Mn3Ag4CsCl12 in R32, rhombohedral | r2SCAN+U+rVV10 | volume: 26 Å³/atom